MgPbF6 [P4/mmm], under an applied pressure of 6 GPa / DFT (r2SCAN) / unit-cell parameter a 4.078 Å / c lattice constant 7.874 Å / calculated density 4.381 g/cc / mean nearest-neighbour distance 1.998 Å / shortest Pb–neighbor distance in the first coordination shell 1.992 Å / maximum first-shell bond length around lead 2.039 Å
Ca3Hf3Cd2C2 [P-4m2], -1.5% biaxial strain parallel to (001) / DFT (r2SCAN) / unit-cell parameter a 4.603 Å / c lattice constant 9.831 Å / calculated density 7.210 g/cc / mean nearest-neighbour distance 2.498 Å / shortest C–neighbor distance in the first coordination shell 2.181 Å / maximum first-shell bond length around carbon 2.735 Å